First-principles data

When La4O5Te (P-3m1, no. 164) is calculated with HSE06 hybrid DFT, the static dielectric constant is 22.9.
When CsSbO(OH)2 (P21/m) is calculated with HSE06 hybrid DFT, the static dielectric constant is 7.4.
When CF2Li4N2 (C2/m, no. 12) is calculated with HSE06 hybrid DFT, the static dielectric constant is 5.6.
When BiGa2Se4 (P4/nnc, no. 126) is calculated with r²SCAN+rVV10, the static dielectric constant is 16.1.
We ran r2SCAN meta-GGA on alpha-dilithium oxide and found that its static dielectric constant is 7.0. In experiments on it, the static permittivity is 8.8 (polycrystal, 298 K).
When AsCl5Cs2 (I4mm, no. 107) is calculated with r²SCAN+rVV10, the static dielectric constant is 6.6.
We ran r2SCAN meta-GGA on AcKO2 (R-3m, no. 166) and found that its static dielectric constant is 16.6.
We ran r2SCAN meta-GGA on Ac2O4Sr (I-42d, no. 122) and found that its static dielectric constant is 30.4.
We ran r²SCAN+rVV10 on LiICl4 (lithium tetrachloroiodate) (P-1, no. 2) and found that its static dielectric constant is 11.2.
We ran r2SCAN meta-GGA on BaC4O4 (barium squarate) (C2/m, no. 12) and found that its static dielectric constant is 7.2.
When AlCNS2 (Pmn2_1, no. 31) is calculated with r²SCAN+rVV10, the static dielectric constant is 6.1.
When LiCa2ScSe4 (Cmmm) is calculated with r²SCAN+rVV10, the static dielectric constant is 29.4.
When AsO6Ra2Sc (Fm-3m, no. 225) is calculated with r2SCAN meta-GGA, the static dielectric constant is 34.6.
We ran r2SCAN meta-GGA on Al5Mg3N12Si3Y (P1, no. 1) and found that its static dielectric constant is 9.6.
We ran r2SCAN meta-GGA on BLi4N5 (P2/m, no. 10) and found that its static dielectric constant is 6.2.
We ran r2SCAN meta-GGA on RbNaMg2F6 (Pmm2) and found that its static dielectric constant is 13.1.